Calculated properties

Task: estimate the B3LYP-D4/C-PCM result for the second intermediate in the aqueous cleavage of the In-O bond of In(OH)2(H2O)-OSi(OH)3 (a cluster model of a silicate of In) by HF2⁻ (3 further explicit waters, etchant at 1 mol/L, a path on which the metal first binds the new group; at this point: with the bond whole and a new group other than water on the metal).
Answer: In–O distance to the leaving group 2.175 Å

Task: estimate the ωB97X-D3(BJ) result for In(OH)Cl2 + H2O → In(OH)2Cl + HCl (gas-phase protonolysis).
Answer: new In–O bond length in the first product 1.96 Å, MBO of the newly formed In–O bond in product 1 1.07, In Hirshfeld charge (first product) 0.78 e, r_H–Cl (new bond in product 2) 1.28 Å and Mayer bond order (MBO) of the newly formed H–Cl bond in the second product 0.99